Computed values

DFT (LDA) gives rhombohedral ordered PtS1.75Te0.25 (R3m) an enthalpy of formation of -0.6 eV/atom. hybrid DFT (HSE06) gives Hf4TeSe3 (C2) an enthalpy of formation of -1.2 eV/atom. DFT (LDA) gives Ca3MgSe4 (Imm2) an enthalpy of formation of -1.7 eV/atom. PET-OMAD-S (machine-learned potential) predicts that orthorhombic ScSn2 (Cmcm) has an enthalpy of formation of -0.6 eV/atom. DFT (r2SCAN) predicts that Ga4PAsSb2 (Pmm2) has an enthalpy of formation of -0.3 eV/atom. DFT (PBEsol) gives monoclinic Ca3RhC4 (C2/m) an enthalpy of formation of -0.2 eV/atom. hybrid DFT (HSE06) predicts that Li3Mg2BiO6 (C2/m) has an enthalpy of formation of -2.0 eV/atom. DFT (PBEsol) predicts that tetragonal LaRhNiP2 (I-4m2) has an enthalpy of formation of -1.1 eV/atom. DFT (PBEsol) gives orthorhombic ordered BaRh2GeAs0.5P0.5 (Amm2) an enthalpy of formation of -0.9 eV/atom. PBEsol+D3(BJ) gives tetragonal Be2CuGaSe4 (I-42m) an enthalpy of formation of -0.6 eV/atom. mBEEF predicts that tetragonal KAgGa2S4 (I-42m) has an enthalpy of formation of -0.8 eV/atom. r2SCAN+SOC gives CsYCdBr6 (P312) an enthalpy of formation of -1.9 eV/atom. DFT (r2SCAN) predicts that orthorhombic TlVTe3 (C2221) has an enthalpy of formation of -0.3 eV/atom. DFT (PBEsol) predicts that LiHfRhSi (F-43m) has an enthalpy of formation of -0.8 eV/atom. MACE-MPA-0 (machine-learned potential) predicts that tetragonal B2CS (I-42d) has an enthalpy of formation of -0.1 eV/atom. HSE06+D3(BJ) predicts that monoclinic ordered Sb2Se2Te0.5S0.5 (P2/m) has an enthalpy of formation of -0.2 eV/atom.